| crystal | case | method | remark | ΔETS relative to a lone neutral passivated DB and HCl gas [eV] |
|---|---|---|---|---|
| near-interface Si dangling bond backed by three Si, HfO2 on Si(001) | 0.7 Å into the Si from interface 2, the lower (001) face of Si against HfO2, total charge 0, reaction: among the atoms of Si-H + HCl, a step that breaks Si-H, O-H and Hf-Cl and forms Si-Cl, Hf-Cl, Hf-H and H-H | RPBE | one path at one site in one model; a more direct path may be much lower; not checked against measurements | 1.98 |